Simulation summary

We ran optB88-vdW//r2SCAN+rVV10 on the reaction Si-H* + Hf(NMe2)4 → Si-Hf(NMe2)3* + HNMe2 (Hf(NMe2)4 = tetrakis(dimethylamido)hafnium) on (0001) face of 4H-SiC with a single hydrogen atom on every outermost silicon (0.98 nm² surface unit cell) (remark: not checked against measurements; on the hexagonally stacked one of this polytype's two terraces) and found that its ΔE_rxn (separated reactants → separated products) is 0.19 eV.